Relaxed structures from a DFT study of interstitial Ga near the interface of amorphous Al2O3 on amorphous InGaZn4O7

They can include metastable forms and reference structures, such as a clean host or a free molecule. Learned potentials proposed many of the starting structures, and made any amorphous part.

A periodic cell (Al52Ga12In11O155Zn44, charge +1), relaxed in r2SCAN:
274
Lattice="11 0 0 0 11 0 0 0 25.5228" pbc="T T T"
Al 3.623 1.355 0.042
Zn 3.555 4.388 0.069
Zn 0.547 1.326 0.193
O 5.508 3.893 0.186
O 8.555 7.745 0.185
Al 10.68 4.568 0.372
Zn 2.238 6.973 0.406
Zn 5.083 8.641 0.401
Ga 6.643 0.498 0.53
Zn 10.506 7.897 0.468
O 7.001 9.73 0.592
In 7.553 5.81 0.688
O 3.205 8.849 0.807
Zn 8.603 2.318 1.425
O 5.993 7.196 1.445
O 2.972 5.592 1.454
O 3.936 1.88 1.701
O 10.407 1.56 1.814
O 6.861 1.371 2.13
O 7.738 3.98 2.076
O 0.865 7.594 2.104
In 7.73 8.438 2.127
O 10.834 4.459 2.162
In 5.683 3.191 2.278
Zn 4.445 6.51 2.39
Zn 1.335 5.686 2.591
O 8.669 6.586 2.574
Zn 2.356 8.886 2.63
Zn 10.675 10.878 2.721
O 9.532 9.341 2.929
Ga 3.03 0.951 3.032
O 1.644 10.674 3.003
Zn 0.304 2.754 3.176
O 4.84 4.861 3.32
Zn 10.466 7.667 3.528
In 8.921 4.803 3.647
O 3.771 7.897 3.627
O 6.942 9.61 3.628
Zn 6.281 0.626 3.849
O 2.131 2.408 3.808
O 4.37 10.972 3.807
O 5.453 2.5 4.382
Zn 5.254 8.958 4.39
O 1.928 5.454 4.453
Ga 8.638 10.027 4.572
O 10.268 0.17 4.735
O 10.165 3.345 4.717
In 3.399 3.827 4.663
Zn 5.719 5.737 4.815
O 0.908 8.381 4.852
O 9.936 6.302 5.025
Zn 1.032 10.335 5.043
Zn 2.583 7.285 5.077
O 7.662 0.45 5.333
O 7.543 5.005 5.285
O 6.341 7.39 5.481
Zn 4.256 0.498 5.693
In 0.349 4.816 5.743
O 8.904 8.649 5.766
Zn 9.399 1.577 5.866
Ga 8.109 6.874 5.866
O 2.389 0.182 6.142
O 4.625 4.655 6.084
In 6.413 3.24 6.166
O 5.071 9.757 6.163
O 1.802 3.537 6.61
In 10.726 7.955 6.588
O 3.228 7.706 6.84
Zn 1.474 1.614 6.944
Zn 6.641 10.796 6.873
O 5.364 1.45 7.027
O 8.156 2.445 7.132
Zn 5.282 8.13 7.138
O 0.548 6.149 7.419
Zn 2.749 9.577 7.388
O 10.666 1.446 7.538
O 0.768 9.369 7.613
O 8.727 6.901 7.691
Zn 4.641 5.096 7.971
O 6.207 4.016 8.226
Zn 2.288 6.799 8.243
O 5.62 6.755 8.397
O 6.751 9.685 8.43
Zn 4.184 1.161 8.539
Zn 9.672 2.853 8.472
Ga 1.929 3.78 8.469
Zn 0.035 10.836 8.594
Zn 6.92 2.278 8.719
Zn 7.28 5.644 8.72
O 2.497 2.06 8.84
Zn 10.24 5.753 8.928
O 3.777 10.284 8.886
O 3.054 5.073 9.067
In 8.277 8.477 9.111
O 8.76 4.498 9.224
O 0.331 3.941 9.344
O 9.466 10.111 9.612
O 5.633 1.397 9.916
O 2.385 7.571 9.954
Zn 5.671 10.275 10.029
O 8.526 2.058 10.061
Zn 5.495 7.272 10.24
O 1.092 10.921 10.247
O 10.425 7.066 10.332
O 7.523 7.052 10.4
In 2.791 9.546 10.638
Ga 8.495 0.338 10.691
In 2.124 1.633 10.93
Ga 8.31 3.765 10.907
Zn 3.401 5.07 11.119
Ga 1.066 7.153 11.147
O 4.781 8.882 11.112
Zn 0.284 4.255 11.285
Zn 10.695 9.796 11.262
Ga 5.362 2.458 11.393
O 7.122 10.409 11.356
O 3.641 3.142 11.451
O 6.588 3.848 11.499
O 4.849 6.169 11.669
O 3.401 0.236 11.825
O 9.512 4.813 11.815
Zn 8.934 6.868 11.811
O 1.204 8.776 12.009
O 9.662 0.251 12.118
O 1.523 5.581 12.11
O 0.674 2.548 12.15
O 9.407 8.623 12.62
Zn 4.967 8.018 12.799
Zn 6.23 5.267 12.916
Ga 10.186 1.725 12.982
Zn 7.84 9.684 13
O 5.603 1.552 13.099
O 8.614 2.671 13.22
Al 4.086 0.504 13.388
O 7.975 6.101 13.627
Zn 0.06 8.705 13.639
Zn 9.191 4.584 13.757
O 3.231 7.548 13.858
Al 1.271 5.489 14.011
O 6.513 8.462 14.077
Ga 7.147 2.102 14.215
Zn 1.515 2.551 14.211
Zn 4.402 3.167 14.168
Ga 4.237 6.015 14.198
O 0.214 6.896 14.227
O 3.191 1.676 14.268
O 2.834 4.544 14.29
O 0.013 4.167 14.378
O 4.276 10.01 14.37
O 0.067 1.272 14.477
O 6.313 3.8 14.5
O 7.243 10.876 14.604
O 1.322 9.705 14.803
Al 7.607 7.268 14.94
Al 2.902 8.901 14.935
Al 5.857 9.851 15.246
Al 0.372 10.995 15.583
O 7.956 1.902 15.934
O 9.054 7.854 15.853
O 1.356 5.619 16.039
Al 10.915 6.859 15.967
O 9.725 10.403 15.975
Al 8.177 0.2 16.091
Al 5.972 4.701 16.107
O 4.236 5.728 16.09
Al 0.071 4.157 16.228
O 6.705 6.4 16.185
O 1.629 3.114 16.259
O 4.582 3.3 16.287
Al 2.928 4.377 16.268
O 9.91 5.552 16.549
O 5.39 0.217 16.577
O 3.12 8.296 16.581
O 6.348 8.925 16.688
Al 9.705 8.991 17.032
O 0.897 0.486 17.108
O 7.409 4.207 17.083
O 0.313 8.231 17.062
Al 4.885 1.802 17.211
O 10.063 3.134 17.255
Al 1.631 1.936 17.583
Al 8.084 2.628 17.558
Al 3.533 6.511 17.579
Al 8.581 5.372 17.655
Al 6.419 7.463 17.787
Al 1.889 8.654 17.838
O 7.766 10.9 17.796
O 3.312 1.496 17.982
O 3.037 4.777 18.007
Al 6.088 10.241 18.007
O 6.244 2.345 18.268
O 5.063 6.512 18.478
O 7.779 6.633 18.589
O 2.399 7.228 18.687
O 9.525 9.422 18.731
O 2.238 10.015 18.866
O 8.949 1.876 18.976
O 1.179 2.925 18.976
Al 10.298 3.125 19.104
O 5.933 8.801 19.074
O 9.163 4.575 19.187
Al 8.99 0.129 19.27
Al 3.355 0.312 19.297
O 5.122 0.143 19.354
Al 2.529 4.178 19.578
Al 5.789 3.102 19.773
O 3.988 3.11 20.136
O 6.478 4.701 20.118
O 1.12 5.301 20.097
Al 5.206 5.923 20.146
Al 10.013 8.497 20.126
Al 8.17 5.637 20.227
O 0.734 8.405 20.209
O 10.701 0.247 20.307
Al 2 6.971 20.389
O 9.331 6.994 20.516
Al 1.198 10.134 20.469
Al 5.038 8.641 20.601
O 7.793 10.842 20.584
O 3.569 5.577 20.666
O 2.471 0.399 20.828
Al 6.136 0.345 20.902
O 10.548 3.033 20.952
O 3.312 8.333 21.017
O 5.946 2.071 21.194
O 5.865 7.164 21.224
Al 0.553 4.38 21.46
Al 10.756 1.44 21.695
O 9.529 9.191 21.691
O 5.314 9.983 21.68
Al 4.295 2.622 21.881
O 2.179 3.776 22.049
O 8.36 5.561 22.084
O 1.829 6.637 22.18
Al 9.028 7.301 22.245
Al 8.425 10.496 22.265
O 0.964 10.064 22.41
Al 3.281 5.334 22.545
Al 2.362 0.316 22.622
O 9.246 1.146 22.555
O 3.98 1.141 22.795
O 4.718 4.089 22.832
Al 2.977 8.07 22.791
O 6.848 0.317 23.014
O 1.08 1.621 22.954
O 10.773 4.815 22.998
O 7.628 7.955 23.035
Al 5.974 7.225 23.124
O 4.211 6.823 23.19
O 10.438 7.497 23.322
O 7.544 3.381 23.421
Al 8.947 4.578 23.384
Al 10.623 9.314 23.422
Al 5.077 10.556 23.413
O 3.269 9.84 23.517
Al 7.898 1.665 23.573
Al 0.817 6.354 23.701
Al 1.648 3.265 23.789
O 8.975 9.958 23.935
Al 6.035 4.222 24.026
O 2.271 5.086 24.113
O 5.747 8.867 24.118
O 6.536 5.883 24.238
O 1.937 7.865 24.263
Al 7.704 8.898 24.583
O 3.039 2.741 24.75
Al 2.121 9.572 25.039
O 5.051 0.411 25.103
O 0.404 3.16 25.123
O 0.298 9.541 25.137
O 9.067 4.715 25.163
O 8.013 1.474 25.295
O 2.177 0.33 25.5
O 0.336 6.138 25.461

A periodic cell (Al52Ga12In11O155Zn44, charge +1), relaxed in r2SCAN:
274
Lattice="11 0 0 0 11 0 0 0 25.5228" pbc="T T T"
Al 3.638 1.368 0.018
Zn 3.578 4.4 0.053
Zn 0.571 1.346 0.203
O 5.523 3.887 0.151
O 8.58 7.759 0.172
Al 10.7 4.58 0.354
Zn 2.25 6.98 0.392
Zn 5.101 8.638 0.378
Ga 6.654 0.5 0.517
Zn 10.525 7.897 0.466
O 7.021 9.732 0.586
In 7.572 5.809 0.668
O 3.219 8.854 0.788
Zn 8.619 2.308 1.427
O 2.991 5.6 1.441
O 6.003 7.199 1.42
O 3.954 1.873 1.683
O 10.418 1.544 1.804
O 7.745 3.972 2.049
O 6.872 1.352 2.129
O 10.856 4.46 2.138
O 0.872 7.595 2.103
In 7.736 8.431 2.13
In 5.699 3.185 2.266
Zn 4.471 6.503 2.387
O 8.667 6.566 2.545
Zn 1.355 5.68 2.593
Zn 2.385 8.87 2.624
Zn 10.657 10.87 2.728
Ga 3.052 0.946 3.015
O 9.534 9.313 2.981
O 1.657 10.666 2.969
Zn 0.312 2.762 3.167
O 4.872 4.858 3.324
Zn 10.5 7.649 3.546
In 8.914 4.8 3.642
O 3.785 7.877 3.642
O 6.948 9.548 3.685
Zn 6.306 0.587 3.84
O 2.135 2.381 3.813
O 4.381 10.946 3.804
O 5.442 2.464 4.383
Zn 5.236 8.949 4.447
O 1.921 5.452 4.466
In 3.401 3.829 4.646
Ga 8.655 9.984 4.629
O 10.161 3.337 4.702
O 10.282 0.145 4.756
Zn 5.732 5.757 4.83
O 0.965 8.409 4.878
O 9.914 6.344 5.049
Zn 1.103 10.375 4.963
Zn 2.62 7.255 5.112
O 7.543 5.002 5.291
O 7.656 0.408 5.367
O 6.35 7.38 5.612
Zn 4.27 0.533 5.672
Zn 9.406 1.572 5.848
In 0.33 4.821 5.764
Ga 8.141 6.864 5.93
O 8.912 8.669 5.921
In 6.423 3.227 6.129
O 4.627 4.662 6.077
O 2.4 0.182 6.162
O 4.961 9.721 6.233
In 10.803 8.054 6.611
O 1.822 3.546 6.654
Zn 1.439 1.638 6.863
O 3.288 7.618 6.899
Zn 6.607 10.711 6.867
O 5.406 1.407 7.055
O 8.19 2.474 7.117
Zn 5.328 8.053 7.233
Zn 2.879 9.564 7.343
O 0.513 6.195 7.449
O 10.682 1.382 7.561
O 8.551 6.807 7.817
O 0.931 9.241 7.842
Zn 4.553 5.034 7.952
O 6.123 3.927 8.21
Zn 2.213 6.817 8.266
Zn 9.69 2.848 8.44
O 6.674 9.552 8.424
Zn 4.178 1.185 8.525
Ga 1.912 3.772 8.509
Zn 7.172 5.514 8.65
O 5.529 6.662 8.641
Zn 0.077 10.784 8.601
Zn 6.929 2.216 8.658
Zn 10.18 5.761 8.894
O 3.769 10.308 8.948
O 2.55 2.1 8.968
O 8.709 4.506 9.247
O 3.05 5.043 9.206
In 8.166 8.373 9.228
O 0.286 3.937 9.336
O 9.428 10.046 9.618
O 5.68 1.332 9.932
O 8.526 2.014 10.05
O 2.624 7.52 10.031
Zn 5.61 10.233 9.959
Zn 4.677 7.21 10.232
O 10.507 7.048 10.337
O 1.061 10.953 10.33
Ga 8.434 0.279 10.627
In 2.787 9.625 10.7
Ga 8.377 3.723 10.897
O 7.441 7.277 10.886
In 2.135 1.651 10.991
Ga 1.158 7.146 11.119
Zn 3.37 4.965 11.241
O 4.779 8.847 11.162
Zn 10.681 9.8 11.245
Zn 0.315 4.301 11.26
Ga 5.445 2.384 11.397
O 6.62 3.832 11.412
O 7.111 10.298 11.421
O 3.761 3.121 11.696
O 9.54 4.839 11.801
O 3.466 0.282 11.867
Zn 9.121 6.908 11.872
O 1.241 8.772 11.966
O 9.554 0.306 12.14
O 0.661 2.585 12.145
O 1.579 5.598 12.111
Zn 6.385 8.408 12.131
O 4.78 6.005 12.356
O 9.512 8.712 12.634
Zn 6.583 5.303 12.706
Ga 10.155 1.799 12.955
Zn 8.249 10.044 13.133
O 5.666 1.573 13.181
O 8.614 2.804 13.227
Al 4.099 0.486 13.468
Zn 0.167 8.703 13.637
O 8.083 6.129 13.666
Zn 9.394 4.704 13.766
Zn 4.303 3.211 13.874
Ga 4.064 6.231 14.035
O 2.675 7.372 14.019
Al 1.376 5.713 14.056
O 6.457 8.295 14.085
Ga 7.103 2.388 14.204
Zn 1.495 2.586 14.204
O 2.929 4.627 14.238
O 0.016 6.874 14.178
O 3.18 1.684 14.295
O 6.174 4.068 14.333
O 0.032 1.311 14.437
O 0.153 4.228 14.362
O 4.235 9.937 14.371
O 7.255 10.698 14.62
O 1.31 9.77 14.795
Al 2.84 8.891 14.926
Al 7.675 7.294 14.961
Al 5.845 9.715 15.18
Al 0.347 0.06 15.566
O 7.836 1.915 15.861
O 4.366 5.842 15.874
Al 10.867 6.928 15.947
O 9.089 7.917 15.871
O 1.387 5.738 15.995
O 9.701 10.491 15.976
Al 8.091 0.207 16.074
Al 5.983 4.766 16.056
O 1.707 3.189 16.205
O 4.667 3.355 16.229
Al 0.143 4.23 16.208
Al 3.056 4.387 16.162
O 6.824 6.406 16.209
O 5.416 0.23 16.529
O 9.932 5.584 16.54
O 3.151 8.316 16.572
O 6.327 8.908 16.676
O 7.437 4.203 16.965
O 0.337 8.3 17.027
Al 9.733 9.075 17.027
O 0.924 0.553 17.065
Al 4.932 1.832 17.148
O 10.113 3.145 17.163
Al 1.685 1.992 17.516
Al 8.09 2.648 17.511
Al 3.561 6.599 17.466
Al 8.548 5.411 17.587
Al 6.451 7.493 17.796
Al 1.901 8.678 17.845
O 7.753 10.911 17.783
O 3.356 1.537 17.924
O 3.12 4.853 17.873
Al 6.07 10.259 17.977
O 6.278 2.375 18.231
O 5.087 6.514 18.388
O 7.796 6.651 18.593
O 2.445 7.245 18.651
O 9.532 9.451 18.723
O 2.259 10.065 18.825
O 8.991 1.886 18.891
O 1.226 3.005 18.882
Al 10.332 3.148 19.023
O 9.155 4.568 19.102
O 5.936 8.819 19.057
O 5.133 0.169 19.328
Al 8.999 0.154 19.252
Al 3.372 0.364 19.261
Al 2.58 4.253 19.463
Al 5.798 3.125 19.737
O 1.169 5.322 20.045
O 3.996 3.157 20.058
O 6.5 4.722 20.065
Al 5.237 5.954 20.084
O 0.766 8.436 20.14
Al 10.04 8.507 20.101
Al 8.211 5.636 20.19
O 10.712 0.272 20.276
Al 2.046 6.993 20.356
Al 1.215 10.169 20.439
O 9.388 6.987 20.484
O 3.599 5.614 20.603
Al 5.051 8.668 20.589
O 7.805 10.883 20.562
O 2.482 0.44 20.793
Al 6.144 0.381 20.893
O 10.598 3.048 20.87
O 3.325 8.363 20.988
O 5.923 2.103 21.159
O 5.885 7.185 21.183
Al 0.619 4.377 21.407
Al 10.77 1.468 21.66
O 9.537 9.203 21.654
O 5.327 10.009 21.659
Al 4.248 2.668 21.835
O 2.245 3.772 22.019
O 8.392 5.561 22.044
O 1.856 6.648 22.141
Al 9.053 7.305 22.212
Al 8.445 10.518 22.238
O 0.98 10.079 22.372
O 9.264 1.172 22.527
Al 3.316 5.356 22.513
Al 2.374 0.34 22.597
O 3.984 1.172 22.76
O 4.742 4.118 22.787
Al 2.997 8.092 22.766
O 1.091 1.648 22.913
O 10.819 4.802 22.945
O 6.864 0.344 22.977
O 7.656 7.953 23.014
O 4.236 6.848 23.148
Al 6 7.236 23.098
O 10.468 7.503 23.278
O 7.57 3.394 23.391
Al 8.982 4.582 23.35
Al 10.644 9.32 23.401
Al 5.092 10.576 23.393
O 3.286 9.858 23.489
Al 7.918 1.681 23.561
Al 0.847 6.363 23.67
Al 1.663 3.285 23.768
O 8.991 9.97 23.902
Al 6.053 4.229 23.995
O 2.297 5.102 24.076
O 5.774 8.883 24.093
O 6.55 5.892 24.21
O 1.964 7.872 24.234
Al 7.728 8.903 24.567
O 3.052 2.758 24.731
Al 2.139 9.58 25.02
O 5.067 0.424 25.075
O 0.422 3.172 25.101
O 9.097 4.738 25.123
O 0.317 9.536 25.109
O 8.019 1.482 25.281
O 0.361 6.148 25.429
O 2.191 0.343 25.46

A periodic cell (Al52Ga12In11O155Zn44, charge +1), relaxed in r2SCAN:
274
Lattice="11 0 0 0 11 0 0 0 25.5228" pbc="T T T"
Al 3.616 1.377 0.037
Zn 3.568 4.409 0.064
Zn 0.544 1.351 0.184
O 5.515 3.903 0.179
O 8.566 7.776 0.178
Al 10.671 4.604 0.365
Zn 2.25 6.972 0.37
Zn 5.088 8.66 0.386
Ga 6.643 0.516 0.516
Zn 10.515 7.927 0.472
O 7.001 9.747 0.582
In 7.56 5.832 0.67
O 3.208 8.862 0.791
Zn 8.616 2.317 1.429
O 2.984 5.614 1.448
O 6.002 7.214 1.431
O 3.948 1.887 1.699
O 10.421 1.566 1.819
O 6.873 1.372 2.126
O 7.757 3.989 2.062
O 0.873 7.607 2.101
In 7.742 8.455 2.115
O 10.842 4.481 2.156
In 5.704 3.196 2.268
Zn 4.464 6.518 2.383
Zn 1.351 5.703 2.587
O 8.675 6.597 2.567
Zn 2.375 8.885 2.617
Zn 10.698 10.887 2.73
O 9.549 9.349 2.929
Ga 3.053 0.951 3.031
O 1.667 10.673 3.009
Zn 0.328 2.768 3.163
O 4.858 4.865 3.312
Zn 10.48 7.672 3.527
In 8.943 4.808 3.631
O 3.791 7.903 3.623
O 6.96 9.607 3.634
Zn 6.305 0.624 3.848
O 2.15 2.405 3.811
O 4.391 10.973 3.812
O 5.485 2.502 4.373
O 1.951 5.448 4.448
Zn 5.279 8.947 4.397
Ga 8.661 10.02 4.577
O 10.298 0.16 4.746
O 10.19 3.344 4.707
In 3.426 3.823 4.655
Zn 5.748 5.722 4.813
O 0.931 8.373 4.855
O 9.959 6.297 5.018
Zn 1.067 10.325 5.045
Zn 2.607 7.281 5.071
O 7.686 0.441 5.338
O 7.571 4.993 5.278
O 6.369 7.376 5.484
Zn 4.285 0.476 5.697
In 0.375 4.804 5.736
O 8.931 8.641 5.772
Zn 9.432 1.563 5.87
Ga 8.138 6.862 5.863
O 4.653 4.639 6.081
O 2.423 0.15 6.164
In 6.449 3.219 6.161
O 5.102 9.738 6.176
O 1.827 3.519 6.613
In 10.756 7.945 6.591
O 3.264 7.687 6.835
Zn 1.509 1.596 6.935
Zn 6.674 10.773 6.884
O 5.395 1.428 7.021
O 8.2 2.436 7.132
Zn 5.318 8.104 7.145
O 0.58 6.134 7.41
Zn 2.786 9.549 7.415
O 10.711 1.421 7.548
O 0.804 9.344 7.632
O 8.751 6.877 7.688
Zn 4.673 5.067 7.968
O 6.246 3.997 8.214
Zn 2.327 6.764 8.227
O 5.646 6.725 8.408
O 6.799 9.653 8.441
Zn 4.234 1.121 8.543
Zn 9.728 2.834 8.473
Ga 1.965 3.747 8.472
Zn 0.078 10.815 8.613
Zn 6.978 2.278 8.728
Zn 7.321 5.616 8.717
O 2.55 2.032 8.852
Zn 10.284 5.721 8.926
O 3.843 10.236 8.92
O 3.09 5.044 9.068
In 8.332 8.447 9.119
O 8.805 4.475 9.223
O 0.378 3.932 9.359
O 9.499 10.101 9.628
O 5.689 1.366 9.901
O 2.45 7.563 9.928
Zn 5.709 10.203 10.046
O 8.601 2.037 10.057
O 10.458 7.098 10.273
Zn 5.512 7.182 10.26
O 1.143 10.887 10.27
O 7.554 7.029 10.413
Ga 8.511 0.321 10.682
In 2.861 9.503 10.674
In 2.179 1.594 10.939
Ga 8.415 3.737 10.923
Zn 3.4 5.025 11.127
Ga 1.098 7.161 11.091
O 4.849 8.775 11.187
Zn 0.378 4.258 11.321
Zn 10.733 9.819 11.296
Ga 5.412 2.417 11.375
O 7.133 10.42 11.38
O 3.69 3.099 11.5
O 6.679 3.763 11.464
O 4.957 5.966 11.655
O 3.511 0.205 11.797
O 9.594 4.849 11.787
Zn 8.999 6.897 11.787
O 1.251 8.755 12.008
O 0.694 2.507 12.107
O 1.603 5.619 12.062
O 9.637 0.263 12.158
O 9.463 8.655 12.575
Zn 6.397 5.258 12.782
Zn 5.292 7.937 12.837
Ga 10.19 1.758 12.977
Zn 7.956 9.787 13.034
O 5.628 1.594 13.137
O 8.666 2.783 13.231
Al 4.125 0.451 13.394
O 8.034 6.12 13.601
Zn 0.1 8.646 13.639
Zn 9.449 4.758 13.76
Zn 4.341 3.168 14.046
Al 1.477 5.759 14.039
O 2.617 7.312 14.111
O 6.712 8.527 14.119
O 3.184 1.626 14.217
Ga 7.153 2.282 14.18
Zn 1.534 2.574 14.179
Ga 4.218 6.322 14.229
O 0.001 6.813 14.187
O 0.25 4.215 14.298
O 3.056 4.691 14.252
O 4.273 9.879 14.327
O 6.235 3.985 14.391
O 0.048 1.327 14.488
O 7.221 10.926 14.609
O 1.279 9.732 14.803
Al 7.705 7.267 14.936
Al 2.811 8.86 14.953
Al 5.878 9.848 15.243
Al 0.36 0.043 15.581
O 7.922 1.999 15.907
O 9.113 7.836 15.901
Al 8.175 0.282 16.044
O 1.38 5.72 16.039
Al 10.827 6.847 15.956
O 9.696 10.437 15.96
O 1.838 3.164 16.144
Al 0.264 4.215 16.144
Al 5.984 4.734 16.085
O 4.358 5.791 16.094
O 4.651 3.308 16.219
Al 3.095 4.397 16.229
O 6.859 6.371 16.206
O 9.86 5.416 16.408
O 5.306 0.218 16.547
O 3.151 8.337 16.611
O 6.377 8.96 16.708
Al 9.743 9.036 17.023
O 0.883 0.52 17.103
O 7.332 4.137 17.131
O 0.314 8.226 17.065
Al 4.725 1.795 17.154
O 10.671 3.055 17.294
Al 1.409 2.102 17.543
Al 8.505 5.378 17.54
Al 7.711 2.467 17.634
Al 3.551 6.564 17.575
O 7.685 0.11 17.765
Al 6.456 7.526 17.826
Al 1.881 8.674 17.849
O 3.186 1.565 17.934
O 3.1 4.816 17.976
Al 6.039 10.298 17.996
O 6.049 2.32 18.304
O 5.076 6.602 18.49
O 7.795 6.639 18.571
O 2.403 7.251 18.692
O 9.45 9.5 18.693
O 8.945 1.986 18.85
O 2.188 10.049 18.863
O 1.277 2.94 19.131
Al 10.346 3.202 19.065
O 9.213 4.625 19.057
O 5.993 8.87 19.097
Al 8.981 0.231 19.249
O 5.023 0.152 19.334
Al 3.25 0.405 19.251
Al 2.543 4.217 19.55
Al 5.704 3.151 19.806
O 6.478 4.723 20.081
O 1.133 5.343 20.098
Al 5.22 5.97 20.146
Al 9.969 8.553 20.084
O 3.947 3.147 20.152
Al 8.226 5.642 20.156
O 0.694 8.45 20.182
O 10.653 0.311 20.274
Al 1.984 7.011 20.386
O 9.337 7.028 20.475
Al 1.16 10.179 20.452
O 7.762 10.962 20.548
Al 5.026 8.689 20.59
O 3.587 5.61 20.665
O 2.422 0.445 20.821
Al 6.074 0.39 20.854
O 10.492 3.088 20.938
O 3.3 8.372 21.009
O 5.887 2.1 21.202
O 5.857 7.215 21.223
Al 0.576 4.383 21.439
O 9.463 9.234 21.641
Al 10.734 1.493 21.68
O 5.309 10.026 21.673
Al 4.215 2.664 21.899
O 8.389 5.567 22.026
O 2.199 3.792 22.07
O 1.833 6.671 22.173
Al 9.019 7.327 22.203
Al 8.394 10.553 22.235
O 0.916 10.11 22.387
O 9.23 1.186 22.543
Al 3.285 5.371 22.544
Al 2.327 0.347 22.611
O 3.94 1.17 22.805
O 4.709 4.119 22.839
Al 2.974 8.102 22.783
O 1.05 1.664 22.95
O 6.839 0.35 23.025
O 10.797 4.83 22.985
O 7.633 7.947 23.041
Al 5.97 7.254 23.118
O 4.207 6.859 23.192
O 10.433 7.533 23.276
O 7.545 3.413 23.407
Al 8.958 4.601 23.351
Al 10.603 9.347 23.412
Al 5.067 10.594 23.403
O 3.246 9.869 23.503
Al 7.889 1.698 23.572
Al 0.805 6.388 23.681
Al 1.631 3.309 23.799
O 8.96 9.988 23.905
Al 6.037 4.243 24.018
O 2.273 5.127 24.118
O 5.746 8.899 24.101
O 6.529 5.904 24.228
O 1.923 7.896 24.251
Al 7.706 8.919 24.567
O 3.017 2.769 24.763
Al 2.114 9.593 25.034
O 5.045 0.435 25.097
O 0.391 3.189 25.13
O 9.069 4.753 25.134
O 0.287 9.57 25.124
O 8.014 1.501 25.292
O 0.327 6.172 25.445
O 2.171 0.349 25.502
